First-principles data

Compound & Space group & System & Functional & Result \\
\hline
ordered Sn0.1Ge0.8Si0.1 & I-4m2, no. 119 & nonmagnetic calculation & r2SCAN & density 5.11 g/cm³; cohesive energy 3.86 eV/atom \\
FeO6Sr2Ti & R-3m, no. 166 & - & r²SCAN+U & density 5.30 g/cm³; energy above competing phases 28 meV/atom \\